Calculated properties

- amorphous SiO2 with a surface OH concentration of 4.1 × 10¹⁴ cm⁻², etch step (*O)3SiF + HBr(g) → (*O)2SiBrF + *OH (HBr breaking the Si-O back bond), reacting Si: initial d(Si-F) = 1.56 Å, d(Si-O) = 1.61, 1.62, 1.63 Å, 1.63 Å bond broken, 1.45 nm² supercell: r2SCAN+rVV10 (remark: this method missed its lab check on barriers; one patch of a glass that a learned potential made; one site of one small amorphous model; the surface is metastable, as it has a lower form) activation energy from the adsorbed state 1.28 eV, energy of the transition state with respect to the infinitely separated reactants 0.74 eV, reverse barrier 1.61 eV
- β-Si3N4(0001) terminated with 6.0 NH2 and 6.0 NH groups per nm², reaction N-H* + Zr(NMe2)4 → N-Zr(NMe2)3* + HNMe2 (first ligand exchange), cell cross-section 1.50 nm² parallel to the surface: HSE06-D3(BJ)//r2SCAN+rVV10 (remark: r2SCAN+rVV10 missed its lab check on barriers) activation energy from the adsorbed state 0.70 eV, ETS − E(separated reactants) -0.27 eV, reverse activation barrier measured from the adsorbed final state 0.55 eV, ΔE‡_overall, largest rise from any state to a subsequent one, desorption step included 0.70 eV
- clean W(110), reaction Ru(cymene)(chd) → RuC16H20* + H* + H* (in which further bonds part too; Ru(cymene)(chd) = (1,3-cyclohexadiene)(p-cymene)ruthenium), cell footprint 1.13 nm²: optB88-vdW//r2SCAN+rVV10 (remark: r2SCAN+rVV10 missed its lab check on barriers; crowded by its periodic images; from a constrained structure, not a true saddle; the adsorbed molecule has a nearly broken bond) activation barrier from the adsorbed state 0.76 eV
- amorphous Al2O3 with 7.2×10¹⁴ OH/cm², reaction OH* + PhPO3H2 → C6H6O3P* + H2O (PhPO3H2 = phenylphosphonic acid), cell footprint 1.11 nm²: ωB97M-V//r2SCAN+rVV10 (remark: r2SCAN+rVV10 missed its lab check on barriers; includes a surface proton's move; one patch of a glass that a learned potential made; the slab has a lower form) activation barrier from the adsorbed state 0.36 eV